Crystal  Space group  System  Functional  Lattice thermal conductivity [W/(m K)]  Isotopically pure lattice thermal conductivity [W/(m K)]  Lattice thermal conductivity in 100 nm grains [W/(m K)]  Lattice thermal diffusivity [mm²/s]  Isochoric heat capacity [MJ/(m³ K)]  Heat capacity weighted anharmonic linewidth percent of frequency
Sr4N2Se  Cmcm  at 300 K  DFT (r2SCAN)  1.3  1.3  1.2  0.84  1.60  6.2